Simulation summary

Formula & Case & Theory & Remark & Isotropic hyperfine constant a of yttrium-89 [MHz] & Anisotropic ⁸⁹Y hyperfine parameter b (A∥ = a + 2b) [MHz] \\
\hline
cubic yttrium(III) oxide & nearest-neighbor $\mathrm{N_{O}}$–$\mathrm{N_{O}}$ pair, charge -1, spin 1/2, about C2 symmetry, nucleus: Y with 1 N at 2.29 Å and 5 O at 2.29 to 2.34 Å, 2.29 Å from the atom with the most spin, mean of 2 alike & r2SCAN on HSE06 geometries & this charge is never the stable one; the isotropic part lacks core polarization & 2.68 & -0.29 \\